{"compound": "SrAl3Ge", "space_group": "P4/mmm", "method": "DFT-r2SCAN", "specific surface energy of the easiest face in its most favourable termination [J m-2]": 0.44}
{"compound": "Rh₅Al₃", "space_group": "#65", "method": "DFT-r2SCAN", "specific surface energy of the easiest face in its most favourable termination [J m-2]": 1.98, "work function Φ for the most stable facet and termination [eV]": 4.84}
{"compound": "Sr₃CrN₃", "space_group": "#176", "method": "DFT-r2SCAN", "specific surface energy of the easiest face in its most favourable termination [J m-2]": 0.67, "work function Φ for the most stable facet and termination [eV]": 2.78}
{"compound": "Cs₂Ba₄Sc₂₂Ge₆N₁₇", "space_group": "#139", "method": "DFT-r2SCAN", "specific surface energy of the easiest face in its most favourable termination [J m-2]": 0.05, "work function Φ for the most stable facet and termination [eV]": 0.89}
{"compound": "CaZr₂ON₂", "space_group": "#139", "method": "DFT-r2SCAN", "specific surface energy of the easiest face in its most favourable termination [J m-2]": 0.54}
{"compound": "Sc11ThN12", "space_group": "P4/mmm", "method": "DFT-r2SCAN", "specific surface energy of the easiest face in its most favourable termination [J m-2]": 0.52}
{"compound": "BaSc4Ru3Ge", "space_group": "P4/nmm", "method": "DFT-r2SCAN", "specific surface energy of the easiest face in its most favourable termination [J m-2]": 0.24, "work function Φ for the most stable facet and termination [eV]": 1.87}
{"compound": "Ba₂LaW₂N₆", "space_group": "#139", "method": "DFT-r2SCAN", "specific surface energy of the easiest face in its most favourable termination [J m-2]": 0.34}